DFT results

[DFT (r2SCAN)] tetragonal perovskite TiBaO3, Pd in an interstitial position (Pd_i) (remark: the perfect host is probably unstable at 0 K; the spin is unsure; a lower state may be missing): unpaired electron number in the q = +4 state = 2, unpaired electron number in the q = +3 state = 1, unpaired electron number in the q = +2 state = 0.0, unpaired electron number in the q = +1 state = 1, local magnetic moment on the Pd atom in charge state +4, within its PAW sphere = 0.38 Bohr magnetons, local magnetic moment on the Pd atom in charge state +3, within its PAW sphere = 0.28 Bohr magnetons
[r2SCAN+rVV10] GaAlSb2 in P-4m2, interstitial Zn, an ordered alloy (remark: a lower state may be missing): unpaired electron number in the q = +2 state = 0.0, unpaired electron number in the q = +1 state = 1, unpaired electron number in the q = 0 state = 0.0
[r2SCAN+rVV10] MgZnSe2 in P-4m2, Sb on Zn's site, an ordered alloy: unpaired electron number in the q = +2 state = 1, unpaired electron number in the q = +1 state = 0.0, unpaired electron number in the q = 0 state = 1, unpaired electron number in the q = -1 state = 0.0, local magnetic moment on the Sb atom in charge state +2, within its PAW sphere = 0.10 Bohr magnetons, local magnetic moment on the Sb atom in charge state 0, within its PAW sphere = 0.30 Bohr magnetons
[DFT (r2SCAN)] TiZrPb2O6 in #160, Ag-on-Ti substitution (Ag_Ti) (remark: the spin is unsure): unpaired electron number in the q = 0 state = 1, unpaired electron number in the q = -2 state = 1, unpaired electron number in the q = -3 state = 0.0, local magnetic moment on the Ag atom in charge state 0, within its PAW sphere = 0.33 Bohr magnetons, local magnetic moment on the Ag atom in charge state -2, within its PAW sphere = 0.49 Bohr magnetons
[DFT (r2SCAN)] rhombohedral AlLaO3, Mo in an interstitial position (Mo_i) (remark: the spin is unsure; a lower state may be missing): unpaired electron number in the q = 0 state = 2, unpaired electron number in the q = -1 state = 1, unpaired electron number in the q = -2 state = 0.0, local magnetic moment on the Mo atom in charge state 0, within its PAW sphere = 1.42 Bohr magnetons, local magnetic moment on the Mo atom in charge state -1, within its PAW sphere = 0.85 Bohr magnetons
[DFT (r2SCAN)] ScAl7N8 in Cm, Ir on Al's site, an ordered alloy, on the 2a site with 4 N neighbours at a mean 1.91 Å (remark: the spin is unsure): unpaired electron number in the q = +3 state = 1, unpaired electron number in the q = +2 state = 0.0, unpaired electron number in the q = +1 state = 1, unpaired electron number in the q = -2 state = 2, unpaired electron number in the q = -3 state = 1, unpaired electron number in the q = -4 state = 0.0
[DFT (r2SCAN)] AlInP2 in #115, Li-on-Al substitution (Li_Al): unpaired electron number in the q = -1 state = 1, unpaired electron number in the q = -2 state = 0.0
[DFT (r2SCAN)] wurtzite BeO in #186, Au-on-Be substitution (Au_Be) (remark: the spin is unsure): unpaired electron number in the q = +2 state = 1, unpaired electron number in the q = +1 state = 0.0, unpaired electron number in the q = 0 state = 1, unpaired electron number in the q = -1 state = 0.0, unpaired electron number in the q = -3 state = 0.0, local magnetic moment on the Au atom in charge state +2, within its PAW sphere = 0.31 Bohr magnetons
[DFT (r2SCAN)] ZrHfO4 in #2, Pd in an interstitial position (Pd_i), an ordered alloy (remark: the spin is unsure; a lower state may be missing): unpaired electron number in the q = +3 state = 1, unpaired electron number in the q = +2 state = 0.0, unpaired electron number in the q = +1 state = 1, unpaired electron number in the q = 0 state = 0.0, unpaired electron number in the q = -2 state = 0.0, unpaired electron number in the q = -3 state = 1
[DFT (r2SCAN)] B-Nb2O5, Ag-on-Nb substitution (Ag_Nb) (remark: the spin is unsure): unpaired electron number in the q = +6 state = 2, unpaired electron number in the q = +5 state = 1, unpaired electron number in the q = +3 state = 1, unpaired electron number in the q = -3 state = 1, unpaired electron number in the q = -4 state = 0.0, local magnetic moment on the Ag atom in charge state +6, within its PAW sphere = 0.03 Bohr magnetons
[r2SCAN+rVV10] zinc-blende ZnTe, Bi-on-Zn substitution (Bi_Zn): unpaired electron number in the q = +1 state = 0.0, unpaired electron number in the q = 0 state = 1, unpaired electron number in the q = -1 state = 0.0, local magnetic moment on the Bi atom in charge state 0, within its PAW sphere = 0.45 Bohr magnetons
[DFT (r2SCAN)] sphalerite (ZnS), Ru-on-Zn substitution (Ru_Zn) (remark: the spin is unsure): unpaired electron number in the q = +2 state = 0.0, unpaired electron number in the q = +1 state = 1, unpaired electron number in the q = -1 state = 3, local magnetic moment on the Ru atom in charge state +1, within its PAW sphere = 0.69 Bohr magnetons, local magnetic moment on the Ru atom in charge state -1, within its PAW sphere = 2.20 Bohr magnetons